Simulation summary

| Compound | Symmetry | Case | Method | Remark | Result |
|---|---|---|---|---|---|
| triclinic LaAu2InO4 | P-1 | - | r2SCAN | - | mass density 9.42 g/cm3; energy relative to the most stable decomposition products 197 meV/atom; crystal binding energy relative to isolated atoms 4.71 eV per atom; N(EF) 0.22 per eV per atom |
| monoclinic Zr4CrCo3As4 | Pm | double counting: fixed, bands: pbesol, kelvin: 600 | PBEsol+DMFT at 600 K with a fixed double counting, paramagnetic | - | DMFT gap in the paramagnetic phase 0.0 eV; largest long-time local moment (z component, paramagnetic DMFT) 1.86 μ_B; largest instantaneous local magnetic moment along one axis from DMFT 2.65 μ_B |
| triclinic Sc2IrO5 | P-1 | - | r2SCAN | the magnetic order is undecided | magnetic moment 0.12 μB per atom |
| Re2BrCl7 | P2/c | - | HSE06 | - | theoretical energy band gap 2.38 eV |
| rhombohedral TiCu3P2 | R-3m | - | r2SCAN+rVV10 | - | magnetic moment 0.00 μB per atom |
| Cr6WO12 | R-3 | - | r2SCAN | - | E_form -2.19 eV per atom |
| triclinic Na5Nd3Bi2O10 | P-1 | - | r2SCAN+rVV10 | - | E_form -2.36 eV per atom |
| hexagonal NbP | P63/mmc | - | r2SCAN+rVV10 | - | E_form -0.75 eV per atom |
| monoclinic TlSb | P21/c | - | r2SCAN+rVV10 | - | magnetic moment 0.00 μB per atom |
| monoclinic VN2O7 | P21/c | - | r2SCAN+U+rVV10 | - | E_form -0.95 eV per atom |
| rhombohedral HfNbFe3Rh | R3m | - | r2SCAN | - | bulk modulus 177 GPa |
| hexagonal Pa2CoAl3 | P63/mmc | spin polarization neglected | r2SCAN | - | mean atomic volume 18.1 Å^3/atom |